With r2SCAN+U, we obtain for monoclinic MnAlZrO₅ [P2₁/c] a largest site-resolved magnetic moment of 3.40 μB and a magnetic energy difference ΔE = E_other − E_FM (lowest-energy other order) of -8 meV per magnetic atom.
Calculations on triclinic BaNiTiO₄ [P1] with r2SCAN+U yield a ρ of 6.00 g/cm³ and a formation energy ΔE_cp relative to the most competing phases of 39 meV atom⁻¹.
Calculations on rhombohedral Ca₃SeF₄ [R-3m] with DFT (r2SCAN) yield a G-modulus of 41 GPa and a Young's modulus of elasticity of 103 GPa.
With DFT (r2SCAN), we obtain for orthorhombic Ca₂Cu₂Te₃ [Pnma] a magnetic moment of 0.00 μ_B/atom.